Calculations on orthorhombic Mn2O3Ra [Immm, #71] with r2SCAN+U shifted to the HSE06 gap yield a refractive index at 589 nm (along a) of 2.10, a refractive index at 589 nm (along b) of 2.10 and a refractive index at 589 nm (along c) of 2.13.